Calculated properties

crystal & space group & system & method & remark & result \\
\hline
NbPt & P4/nmm & on the lattice of NbCu & r2SCAN meta-GGA & doubtful & mean Fermi velocity 4.993 10⁵ m/s \\
rhombohedral Eu₂PBr & No. 166 & ε_[112̄0] = +2%, uniaxial & BEEF-vdW & - & mean Fermi velocity 0.459 10⁵ m/s; spin polarisation near the Fermi level 98.66 %; largest spin moment on one atom 6.620 μB \\
rhombohedral BaLa₂Ir & No. 166 & - & TM & doubtful & mean Fermi velocity 2.877 10⁵ m/s \\
orthorhombic BaSn & No. 63 & - & DFT-LDA & - & mean Fermi velocity 3.273 10⁵ m/s \\
trigonal InAlNSb & No. 156 & - & DFT-LDA & doubtful & mean Fermi velocity 3.983 10⁵ m/s \\
rhombohedral Sr₂PtCd & No. 160 & - & rMS-RPBEl & doubtful & mean Fermi velocity 4.694 10⁵ m/s \\
cubic UAl₃ & No. 221 & +2.25% strain along [001], no Poisson relaxation & TM & not the ground state; doubtful & mean Fermi velocity 2.563 10⁵ m/s \\
cubic WNiCoCu & No. 216 & using the WRhCoCu cell parameters & MGGAC & - & mean Fermi velocity 3.196 10⁵ m/s; spin polarisation near the Fermi level 40.93 % \\
trigonal ZnBi₂ & No. 164 & - & HSE06 hybrid DFT & - & mean Fermi velocity 9.051 10⁵ m/s \\
orthorhombic NiAg & No. 51 & - & DFT (PBEsol) & doubtful & mean Fermi velocity 1.863 10⁵ m/s \\
tetragonal In₂AsP & No. 123 & - & DFT-LDA & doubtful & mean Fermi velocity 6.673 10⁵ m/s \\
PtCu3 & Pm-3m & -1.5% uniaxial strain along [110] & LDA (VWN) & doubtful & mean Fermi velocity 5.079 10⁵ m/s \\
cubic GaSnBi₂ & No. 225 & - & DFT-LDA & doubtful & mean Fermi velocity 9.964 10⁵ m/s \\
cubic Ti₃Sn & No. 221 & [110], [001] shear strain component = +2.25% & r2SCAN meta-GGA & doubtful & mean Fermi velocity 1.894 10⁵ m/s \\
cubic YbPt & No. 221 & +1.2% (111) biaxial strain & r2SCAN meta-GGA & doubtful & mean Fermi velocity 0.359 10⁵ m/s \\
α-Ta₂C & No. 164 & - & HSE06 hybrid DFT & doubtful & mean Fermi velocity 5.021 10⁵ m/s \\
orthorhombic CrNi₃ & No. 47 & +1.5% biaxial strain in (001), no Poisson relaxation & optB86b-vdW & - & mean Fermi velocity 2.386 10⁵ m/s; spin polarisation near the Fermi level 2.41 %; largest spin moment on one atom 0.138 μB \\
cubic MgAu₂Ga & No. 225 & using the MgAu₂Al cell parameters & revTPSS & doubtful & mean Fermi velocity 11.38 10⁵ m/s \\
tetragonal Hf₂Sn & No. 139 & +3% biaxial strain in (001), no Poisson relaxation & HSE06 hybrid DFT & - & mean Fermi velocity 4.448 10⁵ m/s; energy relative to the unstrained cell 32.38 meV/atom; mean in-plane stress, positive in tension 7.413 GPa \\
tetragonal Sc₂OsPd & No. 123 & - & DFT (PBEsol) & doubtful & mean Fermi velocity 4.986 10⁵ m/s \\
rhombohedral Sr₂CoGe & No. 160 & +2% strain along [0001], no Poisson relaxation & r2SCAN meta-GGA & doubtful & mean Fermi velocity 2.996 10⁵ m/s \\
L12 TiPt₃ & - & ε_[001] = +0.5%, uniaxial & DFT (PBEsol) & - & mean Fermi velocity 2.449 10⁵ m/s; energy relative to the unstrained cell 0.260 meV/atom; uniaxial stress, positive in tension 1.186 GPa \\
tetragonal Ni₂AuZn & No. 139 & - & DFT-LDA & - & mean Fermi velocity 2.921 10⁵ m/s \\
tetragonal YGa₂Sb & No. 123 & - & r2SCAN meta-GGA & doubtful & mean Fermi velocity 7.496 10⁵ m/s \\
tetragonal Co₂CuIn & No. 123 & - & r2SCAN meta-GGA & doubtful & mean Fermi velocity 3.853 10⁵ m/s \\
ZrZnPbAl & Pmmm & - & GAM & doubtful & mean Fermi velocity 5.911 10⁵ m/s \\
hexagonal InBi & No. 187 & ε_[0001] = +1%, uniaxial & DFT-LDA & - & mean Fermi velocity 9.303 10⁵ m/s \\
CuInSb & I4mm & - & LDA+SOC & doubtful & mean Fermi velocity 8.547 10⁵ m/s \\
B2 IrAl & No. 221 & - & r2SCAN meta-GGA & doubtful & mean Fermi velocity 3.815 10⁵ m/s \\
B3 HfN & - & - & r2SCAN meta-GGA & doubtful & mean Fermi velocity 7.868 10⁵ m/s \\
AuZn2 & Immm & on the lattice of AuAg2 & PBEsol+D3+SOC & doubtful & mean Fermi velocity 11.85 10⁵ m/s \\
tetragonal HgIrLi₂ & No. 139 & - & DFT-LDA & doubtful & mean Fermi velocity 6.812 10⁵ m/s \\